LAK on r²SCAN geometries gives an O atom (bonded to 2 In and 2 Ga; 3.04 Å from the defect) at interstitial H (charge -1; as H on metal; nearest metals Ga at 1.6 Å, Zn at 1.8 Å, Zn at 2.5 Å, Ga at 2.6 Å and Zn at 2.7 Å) in amorphous InGaZnO4 (cooled at 3 K/ps) (remark: such values missed their lab check; a learned potential made the glass; usually not the lowest form at this charge; the sign means little, as η is near 1) a ¹⁷O quadrupolar coupling constant C_Q of -4.36 MHz.